DFT results

orthorhombic V3Mo [No. 63], (1 1 0) slab, t_film = 4.9 Å; GGA-PBEsol; surface formation energy: 3.08 J/m2
tetragonal YPt2GaSi [No. 129], (1 0 0) slab, t_film = 4.1 Å; r²SCAN; surface formation energy: 1.37 J/m2
tetragonal Nb2Fe [No. 140], (1 0 0) slab, t_film = 12.0 Å; GGA-PBEsol; surface formation energy: 2.87 J/m2
HgZnSe2 [Cm], (010) surface, 4.1 Å film; HISS (remark: doubtful: it includes the strain energy of another functional's geometry); surface formation energy: 0.21 J/m2